{"formula": "reaction dmpd* → CH3C(CH2)CC(CH2)CH3* + H* on Ru(10-11)", "case": "dmpd: 2,4-dimethylpentadienyl", "xc": "harmonic transition-state theory on r²SCAN+rVV10//rev-vdW-DF2", "remark": "the same calculation in rev-vdW-DF2 missed its lab check on barriers", "log₁₀ of the forward rate constant kf (s⁻¹) at 200 °C": 10.9, "log₁₀ of the forward rate constant kf (s⁻¹) at 300 °C": 11.4, "log₁₀ of the forward rate constant kf (s⁻¹) at 400 °C": 11.7, "log10 of the reverse reaction rate per site in s⁻¹ at unit coverages and 300 °C": 6.1}
{"formula": "the reaction CH3NCH* → CH3NC* + H* on Mo(321)", "xc": "harmonic transition-state theory on rev-vdW-DF2", "remark": "this method missed its lab check on barriers", "log₁₀ of the forward rate constant kf (s⁻¹) at 200 °C": 9.2, "log₁₀ of the forward rate constant kf (s⁻¹) at 300 °C": 9.9, "log₁₀ of the forward rate constant kf (s⁻¹) at 400 °C": 10.5, "log10 of the reverse reaction rate per site in s⁻¹ at unit coverages and 300 °C": 4.9}
{"formula": "reaction Rh(EtCp)(cod)* + H* → Rh(cod)* + EtCpH* on Rh(111)", "case": "EtCpH: 1-ethylcyclopentadiene, cod: 1,5-cyclooctadiene", "xc": "harmonic transition-state theory on optB88-vdW//rev-vdW-DF2", "remark": "the same calculation in rev-vdW-DF2 missed its lab check on barriers; only an estimate, as no saddle converged; further bonds break past the saddle", "common logarithm of the rate constant of the forward reaction in s⁻¹ per site, at 200 °C and unit coverages": 2.5, "common logarithm of the rate constant of the forward reaction in s⁻¹ per site, at 300 °C and unit coverages": 4.2, "common logarithm of the rate constant of the forward reaction in s⁻¹ per site, at 400 °C and unit coverages": 5.4, "log10 of the reverse reaction rate per site in s⁻¹ at unit coverages and 300 °C": -8.2}